DFT results

Crystal, Space group, Method, net spin moment [Bohr magnetons per atom]
W3MoSi8, P4/mmm, r²SCAN, 0.00
LaLuSe3, "Cmcm, #63", r²SCANh, 0.00
Si3As4S12, P-43m, r²SCAN, 0.00
Sc2MgAu4Ga2, "Amm2, #38", r²SCAN, 0.00